1. Ba$_2$HgAsSb (P-1), neutral Ba monovacancy (8-fold site), supercell size: 30 atoms: M05-2X computed width of the largest electronic gap close to E$_F$ 1.488 eV, computed HOMO-LUMO energy gap ΔE$_{HL}$ 0.000 eV
2. Ba$_2$HgSb$_2$ (Cmc2$_1$), neutral Sb monovacancy (6-fold site), supercell size: 30 atoms: DFT-HSE06 (remark: doubtful: the k-mesh, or the interpolation on it, may be too coarse) computed width of the largest electronic gap close to E$_F$ 0.484 eV
3. KNbO3 (Amm2), Re substituting for Nb, 1 in 6: DFT-HSE06 computed width of the largest electronic gap close to E$_F$ 2.064 eV, computed HOMO-LUMO energy gap ΔE$_{HL}$ 0.000 eV
4. Al$_6$Ge$_5$ (R-3c), Si incorporated on the Ge sublattice (6-fold site), 1-in-30 replacement: r²SCAN+rVV10 computed width of the largest electronic gap close to E$_F$ 0.650 eV, computed HOMO-LUMO energy gap ΔE$_{HL}$ 0.650 eV